DFT results

* ScF3(100) at its fivefold site, reaction Sc* + 3 F* + 3 Sn(acac)2(g) → Sc vacancy + Sc(acac)3(g) + 3 SnF(acac)(g) at a top Sc atom (originally bonded to 5 F), 1.62 nm² cell: ωB97M-V//r2SCAN+rVV10 (remark: r2SCAN+rVV10 missed its lab check on which materials etch; the vacancy's form may be peculiar to r2SCAN+rVV10) overall reaction energy, normalized per atom removed 3.50 eV
* free-standing (010) slab of monoclinic (P21/c) HfO2 with 6 cation layers, after adsorption of 2 HCl per 26 Å² on each of the two surfaces: r2SCAN+rVV10 (remark: not checked against measurements; sensitive to the arrangement of H; the k-mesh can miss a band edge) electron affinity measured from the bulk E_C to the mean of the two surface vacuum levels 3.89 eV
* free-standing (111) slab of monoclinic (P21/c) ZrO2 with 5 cation layers, peroxo groups on both surfaces from 4 additional O per 49 Å² on each: one-shot HSE06 on r2SCAN+rVV10 orbitals and geometries (remark: this method missed its lab check; the k-mesh can miss a band edge) ionization energy (IE) from the bulk VBM to the mean vacuum level of the two faces 9.13 eV
* a-InZnO (In:Zn = 2:1), O atom (bonded to 3 In and 1 Zn; 3.07 Å from the defect) at an O vacancy (charge 0; the missing O was bonded to 3 In; nearest metals In at 1.4 Å, In at 2.1 Å, In at 2.4 Å, In at 3.3 Å and In at 3.3 Å): HSE06 on r2SCAN geometries (remark: such values missed their lab check; a learned potential made the glass) ¹⁷O C_Q -2.20 MHz
* bixbyite In2O3 (space group Ia-3), interstitial Fe: DD-RSH-CAM (remark: a lower state may be missing; this method missed its lab check on levels) zero-phonon line for hole capture in charge state +2 2.62 eV, reorganization energy for hole capture by the q = +2 defect 1.50 eV, mean energy of the phonons coupled to hole capture by a centre of charge +2 52 meV, Huang–Rhys factor (lower bound) for hole capture in the +2 charge state 28.8, classical barrier height E_b for nonradiative h⁺ capture at q = +2 0.21 eV, luminescence band maximum for radiative capture of a hole by the defect with charge +2 1.12 eV
* amorphous Al2O3 with 7.2 OH per nm², reaction C2H3O2* + H2 → AcOH + H* at a full inhibitor layer of acetic acid (bound by AcOH + OH* → C2H3O2* + H2O; 5.4 per nm²), 1.11 nm² cell: r2SCAN+rVV10 (remark: one patch of a glass that a learned potential made; the reference surface relaxed to a lower form; the slab has a lower form) d_TS(H–O) of the bond formed in the reaction 1.24 Å, d_TS(H–Al) of the bond formed in the reaction 1.73 Å, H-H separation in the transition state, bond broken in the reaction 0.97 Å, d_TS(O–Al) of the bond cleaved in the reaction 1.97 Å, lower bound on the imaginary frequency along the reaction coordinate at the transition state 533 cm-1, zero-point correction to the activation energy measured from the separated reactants 0.14 eV
* clean Ru(0001), reaction Hf(NMe2)4 → Hf(NMe2)3* + NMe2* (Hf(NMe2)4 = tetrakis(dimethylamido)hafnium) at a full inhibitor layer of acetylacetone (enol) (bound by Hacac → C5H7O2* + ½ H2; 2.5 per nm²), surface cell area 1.57 nm²: rev-vdW-DF2//r2SCAN+rVV10 (remark: not checked against measurements; from a constrained structure, not a true saddle; the inhibitors move aside, over an unknown barrier) E_TS − E(separated reactants) 0.86 eV, surface reaction barrier starting from the adsorbed state 1.69 eV, transition-state energy difference between the inhibited and uninhibited surfaces (inhibited − uninhibited, each at its best site) 3.42 eV
* a free-standing (01-12) film of 3 cation layers cut from α (corundum, R-3c) Ga2O3, indexed on a 5.0 × 5.0 × 13.4 Å cell, bare: PBEsol on r2SCAN+rVV10 geometries (remark: not checked against measurements) surface formation energy (mean of both faces) 1.49 J/m2, energy relative to the bulk β (C2/m) phase 850.8 meV per cation, energy of the crystal that it was cut from relative to the bulk β (C2/m) phase 24.7 meV per cation, vacuum-level difference ΔE_vac between the two sides (absolute value) 1.28 eV